[r²SCAN, of the electrons alone, at long wavelengths] double perovskite strontium yttrium tantalate: n = 2.009, optical anisotropy Δn = 0.010
[HSE06, on the structure from r²SCAN+U, of the electrons alone, at long wavelengths] gamma-CoV2O6 (P-1): n = 2.262, optical anisotropy Δn = 0.184
[HSE06, on the structure from r²SCAN+U, of the electrons alone, at long wavelengths] MnNiCuO₄ (P4₃22): n = 2.523, optical anisotropy Δn = 0.012
[PBEsol, of the electrons alone, at long wavelengths] corundum-type rhodium(III) oxide: n = 4.427, optical anisotropy Δn = 0.270
[HSE06, on the structure from r²SCAN, of the electrons alone, at long wavelengths] Mg2MnSnO6 (R3): n = 2.051, optical anisotropy Δn = 0.172
[HSE06, on the structure from r²SCAN+U, of the electrons alone, at long wavelengths] trirutile cobalt antimonate: n = 2.028, optical anisotropy Δn = 0.102
[r²SCANh, of the electrons alone, at long wavelengths] ZnSrB₂O₅ (C2/c): n = 1.738, optical anisotropy Δn = 0.040
[HSE06, of the electrons alone, at long wavelengths] ZnMgO₂ (R3̄m): n = 1.892, optical anisotropy Δn = 0.015
[HSE06, on the structure from r²SCAN+U, of the electrons alone, at long wavelengths] NiCdP₂O₇ (C2): n = 1.739, optical anisotropy Δn = 0.033
[HSE06, on the structure from r²SCAN+U, of the electrons alone, at long wavelengths] ScV2O6 (Cm): n = 2.391, optical anisotropy Δn = 0.295
[r²SCAN, of the electrons alone, at long wavelengths] Ba₅Sb₂O₂ (P4/mmm): n = 2.737, optical anisotropy Δn = 0.176
[HSE06, on the structure from r²SCAN+U, of the electrons alone, at long wavelengths] VHfO₄ (P2/c): n = 2.315, optical anisotropy Δn = 0.149